Within revTPSS, rutile HfO2 is found to have a total energy with respect to the P21/c structure of 60.81 meV per atom.

Within LAK, ZrSe2 (Fm-3m) (remark: doubtful: it includes the strain energy of another functional's geometry) is found to have a total energy with respect to the P21/c structure of 248.7 meV per atom.